formula & symmetry & functional & states at the Fermi level [per eV per atom] \\
\hline
Ag$_3$O & #162 & r2SCAN meta-GGA & 0.14 \\
Ac3Al4Si6 & P-3m1 & r2SCAN meta-GGA & 0.32 \\
La$_2$Ni$_4$Si$_3$P & #99 & r2SCAN meta-GGA & 0.59 \\
Na$_3$Tl$_3$IrO$_8$ & #166 & r2SCAN meta-GGA & 0.25 \\
Mg$_2$Co$_2$Ga & #71 & r2SCAN meta-GGA & 0.40 \\
LaRhZn$_3$ & #11 & r2SCAN meta-GGA & 0.47 \\
Cs$_6$PdSb$_2$ & #166 & r2SCAN+rVV10 & 0.035 \\
Ca$_3$Au$_7$Sn$_4$ & #44 & r2SCAN meta-GGA & 0.36 \\
V$_3$Zn$_3$Al & #176 & r2SCAN meta-GGA & 0.59 \\
Ti$_2$Rh$_2$Au & #127 & r2SCAN meta-GGA & 0.66 \\
KYCuSe3 & P21/m & r2SCAN+rVV10 & 0.57 \\
ZrMnC & P-62m & r2SCAN meta-GGA & 0.49 \\
Ti$_6$MoRu$_5$ & #71 & r2SCAN meta-GGA & 0.42 \\
NiFe2(PO4)3 & R-3c & r2SCAN+U & 0.41 \\
La$_3$AuAl$_3$Ge$_2$ & #189 & r2SCAN meta-GGA & 0.48 \\
ordered Ba$_{0.5}$Ca$_{0.5}$Si & #26 & r2SCAN meta-GGA & 0.36 \\
Ti$_2$Au$_3$ & #129 & r2SCAN meta-GGA & 0.43 \\
Ba3AuZn3 & C2/m & r2SCAN meta-GGA & 0.77 \\
La$_4$AuGaN & #63 & r2SCAN meta-GGA & 0.91 \\
Y$_8$NiZn$_2$ & #12 & r2SCAN meta-GGA & 0.49 \\
BaSrGa$_2$Al$_2$ & #99 & r2SCAN meta-GGA & 0.16 \\
Y$_2$PtGa$_3$ & #8 & r2SCAN meta-GGA & 0.39 \\
Ag$_9$Ge$_2$O$_8$I & #12 & r2SCAN meta-GGA & 0.043 \\
Y$_2$Cu$_3$Ga$_4$Al & #115 & r2SCAN meta-GGA & 0.32 \\
CaY$_3$Mn$_4$Si$_4$ & #99 & r2SCAN meta-GGA & 0.52 \\
Ce$_2$CoNi$_2$ & #12 & r2SCAN meta-GGA & 0.82 \\
CaPt$_2$Al$_3$ & #191 & r2SCAN meta-GGA & 0.41 \\
TiSnS2 & P3m1 & r2SCAN+rVV10 & 0.59 \\
CrTi$_5$N$_6$ & #12 & r2SCAN meta-GGA & 0.32 \\
Ti$_3$O & #149 & r2SCAN meta-GGA & 0.52 \\
Co$_2$MnS$_4$ & #74 & r2SCAN meta-GGA & 0.27 \\
Pd$_5$Si & #12 & r2SCAN meta-GGA & 0.52 \\